tetragonal In2Au4SbBi in No. 139, Au_Sb^× defect, 32-atom supercell, referenced to the pure elements | PET-MAD-S 1.6 (machine-learned potential) | E_f 0.33 eV
rhombohedral Y2VIr3 in No. 166, Y_Ir^× defect, 24-atom supercell, referenced to the pure elements | r2SCAN-L (remark: doubtful: it includes the strain energy of another functional's geometry) | E_f 3.64 eV
LiSc2NbN4 in Fmm2, neutral Sc-on-Li antisite, 32-atom cell, from the pure elements | PET-OMat-S (machine-learned potential) | E_f -2.52 eV
Y5Bi4Te in I4/m, neutral Bi vacancy, 30-atom cell, from the pure elements | GGA-PBEsol | E_f 3.05 eV
trigonal Sb3Te2S in No. 164, V_Te^× defect (site 1 of 2), 48-atom supercell, referenced to the pure elements | HSE06+D3(BJ) (remark: doubtful: it includes the strain energy of another functional's geometry) | E_f 1.87 eV
triclinic Sr2ZrTaO6 in No. 2, V_O^× defect (site 3 of 3), 30-atom supercell, referenced to the pure elements | HSE (remark: doubtful: it includes the strain energy of another functional's geometry) | E_f 6.48 eV
famatinite-type In0.25Ga0.75P, V_In^× defect, 32-atom supercell, referenced to the pure elements | PBEsol+D3 (remark: doubtful: it includes the strain energy of another functional's geometry) | E_f 4.19 eV
tetragonal Pt2Ni2GeSi in No. 99, Ni_Pt^× defect (next to 1 Ge, 4 Ni, 4 Pt and 4 Si), 24-atom supercell, referenced to the pure elements | GGA-PBEsol | E_f 0.49 eV
trigonal La3Rh9B2Ge in No. 164, V_La^× defect (site 2 of 2), 30-atom supercell, referenced to the pure elements | HSE (remark: doubtful: it includes the strain energy of another functional's geometry) | E_f 7.52 eV
orthorhombic Mg2RhIn3 in No. 51, N_i^× defect, 24-atom supercell, referenced to the pure elements | HSE (remark: doubtful: it includes the strain energy of another functional's geometry) | E_f 1.80 eV
tetragonal Ti12NiAl3 in No. 123, V_Al^× defect (site 2 of 2), 32-atom supercell, referenced to the pure elements | r²SCAN | E_f 2.84 eV
orthorhombic TiNbMo6 in No. 38, Ti_Mo^× defect (site 4 of 4), 32-atom supercell, referenced to the pure elements | HSE (remark: doubtful: it includes the strain energy of another functional's geometry) | E_f 0.08 eV
trigonal Y3AuAl3Si2 in No. 157, V_Al^× defect, 54-atom supercell, referenced to the pure elements | MACE-MPA-0 (machine-learned potential) | E_f 1.05 eV
L12 scandium trialuminide in No. 221, V_Sc^× defect, in the scandium-rich limit, using a cell of 32 atoms | rev-vdW-DF2 (remark: doubtful: it includes the strain energy of another functional's geometry) | E_f 2.37 eV
orthorhombic MgCd3SeTe3 in No. 25, V_Cd^× defect (site 2 of 3), 32-atom supercell, referenced to the pure elements | HSE (remark: doubtful: it includes the strain energy of another functional's geometry) | E_f 3.83 eV
CsAg3Br6 in P1, neutral Br vacancy (site 6 of 6), 30-atom cell, from the pure elements | LDA | E_f 0.82 eV
rhombohedral Sc3Rh4Cu in No. 166, Sc_Rh^× defect (14-fold site), 32-atom supercell, referenced to the pure elements | MACE-MPA-0 (machine-learned potential) | E_f 1.81 eV
orthorhombic In6NPSb4 in No. 25, V_In^× defect (next to 2 N), 24-atom supercell, referenced to the pure elements | SCAN+rVV10 (remark: doubtful: it includes the strain energy of another functional's geometry) | E_f 2.36 eV
Ta4Co3 in P6/mmm, neutral Ta vacancy (15-fold site), 28-atom cell, Co-rich | r2SCAN+rVV10 | E_f 3.81 eV
monoclinic VMo2NbS8 in No. 8, v_Mo^× defect (site 2 of 2), 24-atom supercell, referenced to the pure elements | GGA-PBEsol (remark: doubtful: it includes the strain energy of another functional's geometry) | E_f 5.20 eV
Nb2MoRu9 in P4/mmm, neutral Ru-on-Nb antisite, 48-atom cell, from the pure elements | BEEF-vdW (remark: doubtful: it includes the strain energy of another functional's geometry) | E_f 0.95 eV
AlPSiS, neutral S-on-P antisite in a sheet, 48-atom cell, from the pure elements | r²SCAN (remark: doubtful: the cell's symmetry or starting geometry may have kept it from a lower structure) | E_f 0.64 eV
triclinic tellurium tetraiodide in No. 2, Li_i^× defect, in the iodine-rich limit, using a cell of 30 atoms | rVV10 | E_f -1.83 eV
tetragonal La2CoCuC in No. 123, Co_C^× defect, 30-atom supercell, referenced to the pure elements | SOGGA11 (remark: doubtful: it includes the strain energy of another functional's geometry) | E_f 1.86 eV